PBEsol ΔSCF on r2SCAN+rVV10 geometries gives a Hf atom (in C9H17HfN2O3; bonded to 2 N and 3 C, and to 2 O of the surface) of the adsorbed product of the step O-Hf(C5H5)(NMe2)2* + O3 → O-Hf(NMe2)2(C5H5O3)* (earlier: HfCp(NMe2)3 binds at O-H and loses NMe2 as HNMe2) on hydroxylated (-111) surface of monoclinic HfO2 with 2.3 terminal and 2.3 bridging OH groups per nm² (surface coverage 0.76 nm⁻²) (remark: not checked against measurements; the product may have lower forms; less sure for a transition metal in a compound) a ΔBE(Hf 4f7/2) relative to Hf bonded to 3 N and 5 C in HfCp(NMe2)3(g) of 0.28 eV. HSE06 ΔSCF on r2SCAN+rVV10 geometries gives a Hf atom (in a molecule with no bond to the surface; bonded to 2 Cl and 10 C) of intact adsorbed HfCp2Cl2 on amorphous SiO2 with 4.1 OH groups/nm² (surface coverage 0.69 nm⁻²) (remark: not checked against measurements; one small patch, and a learned potential made the glass; the surface is metastable, as it has a lower form; less sure for a transition metal in a compound) a core-level Hf 4f7/2 binding-energy shift (relative to Hf bonded to 2 Cl and 10 C in gaseous HfCp2Cl2) of -0.26 eV.